DFT-HSE06 run on intact Si–O bond close to the interface of SiO2 on Si0.75Ge0.25(001) strained to the Si lattice, 0.8 Å into the amorphous SiO2 from interface 1, total charge 0, reaction: Si-O + H2O → Si-OH + H-O (remark: one path at one site in one model; the bonds that change differ from those named; not checked against measurements) finished: forward activation energy = 2.04 eV, reverse barrier = 0.50 eV, energy of the final state relative to the initial state = 1.54 eV
DFT-r2SCAN run on oxygen vacancy (V_O) close to the interface between amorphous Al2O3 and amorphous SiO2, 0.5 Å into the amorphous SiO2 from interface 1, total charge 0, reaction: the O vacancy + H2 → 2 H on its cations (remark: one path at one site in one model; not checked against measurements) finished: forward activation energy = 2.39 eV, reverse barrier = 2.74 eV, energy of the final state relative to the initial state = -0.35 eV